Task: estimate the r2SCAN result for Dy3Ni13B2 [P6/mmm].
Answer: percent expansion of the a axis for 1% volume expansion 0.36 and percent expansion of the c axis for 1% volume expansion 0.28